DFT results

At the r2SCAN+rVV10 level, the band of the Si-O stretch of OH bonded to Si (3 modes per cell) at the reacting site before the step O-H* + Si(nPr)(OMe)3 → O-Si(nPr)(OMe)2* + MeOH on amorphous SiO₂ surface model (OH coverage = 4.1 nm⁻²) (1.5 nm² per periodic cell) (remark: not checked against measurements; one small patch, and a learned potential made the glass; less sure, as it couples to atoms that were held) shows an I_IR per cell (E ⊥ surface) of 110 km/mol.